(0 0 1) tetragonal Ta$_2$MgO$_6$ surface in #136, 9.2 Å thin film by DFT-PBE (remark: doubtful: it includes the strain energy of another functional's geometry) -> surface energy σ 1.85 J m-2
MoN in Amm2, W substituting for Mo, under -3% of biaxial strain in the (10-10) plane, 25% W by DFT-PBE -> electronic density of states near the Fermi level (within about 0.4 eV) 0.539 states/eV per atom
hexagonal WNbSe$_4$ in #187, neutral Se vacancy (next to 3 Nb), calculated in a cell of 24 atoms by r2SCAN+D3(BJ) -> electronic density of states near the Fermi level (within about 0.4 eV) 0.221 states/eV per atom
Pt3IrSi4 in Cm by DFT-r2SCAN -> a-axis length 11.04 Å, cell length b 7.180 Å, lattice parameter c 5.989 Å, density ρ 12.46 g/cm3, ⟨d$_{NN}$⟩ 2.409 Å, cell angle beta (conventional cell) 90.02 °